DFT results

When Al1 Fe1 O3 (space group Amm2) is calculated with SevenNet-0 (machine-learned potential) (remark: not the ground state), the lowest q = 0 optical phonon frequency ν_opt (minus sign if imaginary) is 179.2 cm⁻¹. When Pb6 S2 Se3 Te1 (space group Cm) is calculated with PBEsol (remark: doubtful: the gap is so narrow that the bands may be inverted), the electron effective mass is 0.09 mₑ.